Simulation summary

## (0001) surface of β-Si₃N₄ bearing 6.0 NH₂ and 6.0 NH per square nanometer, band of the N-H stretch of weakly hydrogen-bonded NH2 bonded to Hf and Si (the lower in wavenumber of 2 such; one mode per cell) at the reacting site after the step N-H* + HfBr4 → N-HfBr3* + HBr, 1.5 nm² cell
r²SCAN+rVV10 results
remark: such values missed their lab check in r2SCAN+rVV10; the product may have lower forms
band position (harmonic approximation): 3317 1/cm
ω_harm (D in place of H): 2412 1/cm

## gaseous In(OEt)3, name: triethoxoindium
binary-encounter-Bethe (BEB) theory on G0W0 levels//ωB97X-D3(BJ) results
remark: not checked against measurements
energy of the electron-impact ionisation cross-section maximum: 80 eV

## α-cristobalite SiO₂(101) with single silanols (one OH per surface Si) at 4.9 per nm², reaction O-Hf(NEt2)3* + H → O-Hf(NEt2)2* + HNEt2 (ligand's removal by a hydrogen atom; following O-H* + Hf(NEt2)4 → O-Hf(NEt2)3* + HNEt2; the grafted Hf is bonded to one O and one OH of the surface), 1.63 nm² cell
RPBE//r²SCAN+rVV10 results
remark: not checked against measurements
energy of the separated products relative to the separated reactants: -1.33 eV
product-complex energy relative to the separated reactants (products adsorbed, not yet desorbed): -0.74 eV
E_des (product): -0.59 eV

## Si(110) with a single hydrogen atom chemisorbed on each first-layer silicon atom, etch step (*Si)SiF3 → *SiF + SiF2(g) (SiF2 leaving; once the site has reacted with 2 HF), 1.25 nm² cell
RPBE//r²SCAN+rVV10 results
remark: not checked against measurements; may include the relief of strain in an etched pit
ΔE_r with products still adsorbed: -0.18 eV

## cubic carbon [Fd3̄m, no. 227], W at a substitutional site, charge +1, spin 1/2, about D2d symmetry, nucleus: C with 4 C at 1.54 to 1.56 Å, 2.96 Å from the atom with the most spin, mean of 8 alike
HSE06 results
principal ¹³C hyperfine coupling constant of smallest magnitude: 0.18 MHz
middle principal component of the carbon-13 HFC tensor (ordered by magnitude): 0.37 MHz
¹³C hyperfine tensor eigenvalue with the largest absolute value: 2.49 MHz
core-polarization contribution to the ¹³C isotropic hyperfine coupling constant: 0.10 MHz

## Rh [Fm-3m], in shear on (001) along [110], other stresses relaxed
r2SCAN results
small-strain shear modulus: 198 GPa

## zinc-blende SiGe, complex of a substitutional B impurity at the Si site and a substitutional Sb impurity at the Si site, an ordered alloy, charge 0, Cs symmetry, local vibrational mode: the 2nd highest of 3
PBEsol at r²SCAN's lattice results
harmonic frequency calculated in the 64-atom host supercell with one k-point: 562 1/cm

## the reaction Ru(acac)2(CO)2* → Ru(CH3C(O)CHC(CH2)O)(acac)(CO)2* + H* on Ru(10-15) precovered with 8.9 H per nm², 1.69 nm² cell, acac: acetylacetonate
RPBE//rev-vdW-DF2 results
remark: the reactant is unbound in this method, so this means little
energy barrier for the surface reaction from the adsorbed initial state: 1.45 eV